{"compound": "Ge (Fd-3m) with V on 3.12% of the Ge sites (1.4×10²¹ cm⁻³)", "system": "periodic array of neutral dopants, at the undoped r2SCAN lattice, no spin-orbit coupling, conduction band edge taken at L", "method": "LAK on r2SCAN geometries", "remark": "the same calculation in HSE06 missed its lab check", "blue shift of the absorption edge [eV]": 0.922}
{"compound": "Sb_Ge-doped rutile-type GeO2 (P42/mnm) at 6.25% Ge-site occupancy (2.2×10^21 cm^-3)", "system": "periodic array of neutral dopants, at the undoped r2SCAN lattice, no spin-orbit coupling", "method": "HSE06 on r2SCAN geometries", "remark": "this method missed its lab check", "ΔE_BM (pristine host, rigid-band model, equal electron density) [eV]": 1.897, "rigid-band conductivity effective mass of the pure host at the same free-electron density [m_e]": 0.531, "unscreened plasmon energy of the undoped host at matched electron density in the rigid-band approximation (RBA) [eV]": 2.41}
{"compound": "P42/mnm phase of SnO2 in which iodine substitutes for 1.04% of the oxygen atoms (5.7×10²⁰ dopants per cm³)", "system": "periodic array of neutral dopants, at the undoped r2SCAN lattice, site symmetry m, no spin-orbit coupling", "method": "TASK on r2SCAN geometries", "remark": "the same calculation in HSE06 missed its lab check; another form is close in energy, and other methods may prefer it", "ΔE_BM (pristine host, rigid-band model, equal electron density) [eV]": 0.956, "rigid-band conductivity effective mass of the pure host at the same free-electron density [m_e]": 0.358, "unscreened plasmon energy of the undoped host at matched electron density in the rigid-band approximation (RBA) [eV]": 1.49}
{"compound": "P-4m2 phase of GaAlAs2 in which beryllium substitutes for 12.5% of the aluminum atoms (1.4×10²¹ dopants per cm³)", "system": "ordered alloy, periodic array of neutral dopants, at the undoped r2SCAN lattice, no spin-orbit coupling", "method": "HSE06 on r2SCAN geometries", "remark": "this method missed its lab check", "blue shift of the absorption edge [eV]": 0.313, "hole conductivity effective mass [m_e]": 0.486, "bare free-carrier plasmon energy [eV]": 1.97}
{"compound": "rhombohedral InGaZnO4 (R3m) with Lu substituting for 11.1% of the Zn (1.4×10²¹ dopants per cm³)", "system": "crystal with Ga and Zn in separate layers, periodic array of neutral dopants, at the undoped r2SCAN lattice, no spin-orbit coupling", "method": "HSE06 on r2SCAN geometries", "remark": "this method missed its lab check", "ΔE_BM (pristine host, rigid-band model, equal electron density) [eV]": 1.341, "rigid-band conductivity effective mass of the pure host at the same free-electron density [m_e]": 0.455, "unscreened plasmon energy of the undoped host at matched electron density in the rigid-band approximation (RBA) [eV]": 2.03}
{"compound": "γ-InSe (R3m) with Zn on 2% of the In sites (3.4×10²⁰ cm⁻³)", "system": "bulk layered crystal, periodic array of neutral dopants, site beside 3 Se and 1 In (in its layer's lower half, along z), at the undoped r2SCAN+rVV10 lattice, site symmetry 3m, no spin-orbit coupling", "method": "TASK on r2SCAN+rVV10 geometries", "remark": "the same calculation in HSE06 missed its lab check; another form is close in energy, and other methods may prefer it", "blue shift of the absorption edge [eV]": 0.405, "hole conductivity effective mass [m_e]": 0.548, "bare free-carrier plasmon energy [eV]": 0.924}
{"compound": "As-substituted 2H-MoTe2 (P63/mmc, 1% of Te replaced, N_As = 2.6×10²⁰ cm⁻³)", "system": "bulk layered crystal, periodic array of neutral dopants, at the undoped r2SCAN+rVV10 lattice, no spin-orbit coupling", "method": "TASK on r2SCAN+rVV10 geometries", "remark": "the same calculation in HSE06 missed its lab check", "Burstein–Moss shift of the undoped host at the same hole concentration in the rigid-band approximation [eV]": 0.056, "optical effective mass of the undoped host at the same hole concentration in the rigid-band approximation [m_e]": 1.09, "unscreened plasma energy E_p for an equal density of holes in the frozen band structure of the undoped crystal [eV]": 0.572}
{"compound": "In2O3 (Ia-3) with Sb on 1.56% of the In sites (4.8×10²⁰ cm⁻³)", "system": "periodic array of neutral dopants, site beside 6 O, at the undoped r2SCAN lattice, no spin-orbit coupling", "method": "LAK on r2SCAN geometries", "remark": "the same calculation in HSE06 missed its lab check", "ΔE_BM (pristine host, rigid-band model, equal electron density) [eV]": 1.184, "rigid-band conductivity effective mass of the pure host at the same free-electron density [m_e]": 0.392, "unscreened plasmon energy of the undoped host at matched electron density in the rigid-band approximation (RBA) [eV]": 1.83}
{"compound": "Se-site-doped ZnSe (F-43m) with 6.9×10²⁰ N atoms per cm³ (3.12% of that sublattice)", "system": "periodic array of neutral dopants, at the undoped r2SCAN lattice, no spin-orbit coupling", "method": "r2SCAN meta-GGA", "remark": "the same calculation in HSE06 missed its lab check", "blue shift of the absorption edge [eV]": 0.119, "hole conductivity effective mass [m_e]": 0.731, "bare free-carrier plasmon energy [eV]": 1.14}